Computed values

iridium disulphide (IrS2) (space group P-3m1)
functional: rev-vdW-DF2
D_calc: 8.22 g cm⁻³
decomposition energy (negative if stable): 120 meV per atom
D(EF): 0.48 per eV per atom
measured: IrS2 (Pnma): density 8.43 g/cm³ (300 K)